DFT results

r²SCAN predicts that Np$_{3}$CrNa$_{3}$S$_{8}$ (space group R-3m, no. 166) has a net magnetic moment of 0.93 μB per atom.
r²SCAN gives RhMnYSi$_{2}$ (space group I-4m2, no. 119) a net magnetic moment of 0.00 μB per atom.
r2SCAN+U+rVV10 predicts that CrBaKCl$_{6}$ (space group P-31c, no. 163) has a net magnetic moment of 0.33 μB per atom.
r2SCAN+rVV10 predicts that Sn$_{2}$NpNa$_{3}$Se$_{6}$ (space group C2/m, no. 12) has a net magnetic moment of 0.00 μB per atom.
r2SCAN+U predicts that CrTl$_{2}$F$_{5}$ (space group P4/mmm, no. 123) has a net magnetic moment of 0.00 μB per atom.
r2SCAN+rVV10 gives NpCrCsS$_{4}$ (space group P-1, no. 2) a net magnetic moment of 0.86 μB per atom.
r²SCAN gives Ti3Nb (space group P63/mmc) a net magnetic moment of 0.00 μB per atom.
r²SCAN predicts that RhLaAsO (space group P4/nmm, no. 129) has a net magnetic moment of 0.07 μB per atom.
r2SCAN+U predicts that Ni$_{2}$YSr$_{3}$O$_{8}$ (space group Amm2, no. 38) has a net magnetic moment of 0.07 μB per atom.
r2SCAN+U gives HfMnF$_{6}$ (space group Fm-3m, no. 225) a net magnetic moment of 0.00 μB per atom.
r²SCAN gives Mg3Al7Si4O22 (space group Amm2) a net magnetic moment of 0.03 μB per atom.
r²SCAN predicts that Pd$_{8}$Fe$_{2}$Ta (space group C2/m, no. 12) has a net magnetic moment of 0.69 μB per atom.